Computed values

Formula & Case & Theory & r_Sn–N (breaking bond) [angstrom] & Mayer bond order of the scissile tin–nitrogen bond & r_Si–H (breaking bond) [angstrom] & Mayer bond order of the scissile silicon–hydrogen bond & Sn···H separation in the nascent bond [angstrom] & Mayer bond order of the forming Sn-H bond \\
\hline
the transition state of the gas-phase ligand exchange Sn(N(CH3)2)4 + Si2H6 → SnH(N(CH3)2)3 + CH3N(CH3)SiH2SiH3 & singlet path & ωB97X-D3(BJ) & 2.15 & 0.51 & 1.62 & 0.57 & 2.11 & 0.30 \\